DFT results

tetragonal La2Pd4ZnSb3 [P-4m2] by r²SCAN -> field gradient Vzz (La) -2.75 ×10²¹ V/m², field gradient's asymmetry (La) 0.90, quadrupole coupling size (La) 13.7 MHz, highest NQR line (La) 2.68 MHz
Rh2O3(II)-type Ga2O3 by r²SCAN -> calculated band gap 3.25 eV; vs measured: Ga2O3 (C2/m): band gap = 4.9 eV (bulk)
orthorhombic LiZn(SO4)F [Pnma] by r2SCAN shifted to the HSE06 gap -> refractive index at long wavelengths 1.60, electronic permittivity 2.57, refractive index at 589 nm 1.61, birefringence at long wavelengths 0.015, birefringence at 589 nm 0.016, Abbe number 83
orthorhombic Ca4Au10In3 [Cmce] by r²SCAN -> colour CIELAB (L*) 88, colour CIELAB (a*) 0.00, colour CIELAB (b*) 5, colour CIELAB (C*) 5
tetragonal Li3Pt2Si [I41/amd] by r²SCAN -> mean Bader charge (Li) 0.85 e, mean Bader charge (Pt) -1.59 e, mean Bader charge (Si) 0.63 e
tetragonal Zn2InGa6 [P4/mmm] by r²SCAN -> resistivity times mean free path along worst axis 9.29 ×10⁻¹⁶ Ω m²
orthorhombic Hf2ZrIn3 [Cmmm] by r²SCAN -> absorption of a small sphere in water (400 to 700 nm) 14 μm²/μm³, absorption of a small sphere in water (700 to 1350 nm) 6.8 μm²/μm³
Li2LaSbSe4 [Imma] by r2SCAN+rVV10 -> mean Bader charge (Li) 0.91 e, mean Bader charge (La) 1.82 e, mean Bader charge (Sb) 1.04 e, mean Bader charge (Se) -1.17 e
tetragonal PrCrO4 [I41/amd] by r2SCAN+U -> mean Bader basin volume (Pr) 16.5 Å³, mean Bader basin volume (Cr) 7.7 Å³, mean Bader basin volume (O) 15.9 Å³
tetragonal Li2CaPaS4 [I-4m2] by r²SCAN -> mean Bader charge (Li) 0.91 e, mean Bader charge (Ca) 1.50 e, mean Bader charge (Pa) 2.24 e, mean Bader charge (S) -1.39 e
monoclinic C16H12N2O5Zn [P21] by r2SCAN+rVV10 -> mean Bader charge (N) -1.34 e, mean Bader charge (H) 0.19 e, mean Bader charge (Zn) 1.37 e, mean Bader charge (C) 0.33 e, mean Bader charge (O) -1.26 e
orthorhombic MgNiGe [Pnma] by r²SCAN (remark: metallic, and in good metals electrons carry most of the heat) -> electronic thermal conductivity by Wiedemann Franz at 300 K 41 W/(m K), bulk over shear modulus 2.36, longitudinal sound speed 5.39 km/s, transverse sound speed 2.81 km/s, mean sound speed 3.14 km/s, Debye temperature 379 K, minimum lattice thermal conductivity 1.0 W/(m K)